r2SCAN+rVV10 gives SiSn (space group F-43m) a ΔE relative to Cm of 29.65 meV atom⁻¹.
GGA-PBEsol gives 6H-SiC (space group P6_3mc) (remark: doubtful: it includes the strain energy of another functional's geometry) a ΔE relative to Cm of -579.1 meV atom⁻¹.
revPBE gives ordered Si0.5Ge0.5 (space group P6_3/mmc) (remark: doubtful: it includes the strain energy of another functional's geometry) a ΔE relative to Cm of 353.4 meV atom⁻¹.
GGA-PBE gives ZnSnO3 (space group R3c) a ΔE relative to Cm of -147.2 meV atom⁻¹.
PBE+D2 predicts that ordered Mg0.5Zn0.5O (space group P3m1) (remark: doubtful: it includes the strain energy of another functional's geometry) has a ΔE relative to Cm of 1.76 meV atom⁻¹.
r²SCAN gives ilmenite CdSnO3 (space group R-3) a ΔE relative to Cm of -129.5 meV atom⁻¹.
GGA-PBEsol predicts that Cd2SeTe (space group P-4m2) has a ΔE relative to Cm of -2.72 meV atom⁻¹.
AM05 predicts that ordered In0.5Al0.5N (space group I-42d) (remark: doubtful: it includes the strain energy of another functional's geometry) has a ΔE relative to Cm of -41.00 meV atom⁻¹.
PET-OMat-S+D3(BJ) (machine-learned potential) predicts that GaAlN2 (space group P3m1) has a ΔE relative to Cm of 2.55 meV atom⁻¹.
PET-OMAD-S+D3(BJ) (machine-learned potential) gives ordered In0.5Al0.5Sb (space group P-4m2) a ΔE relative to Cm of -3.22 meV atom⁻¹.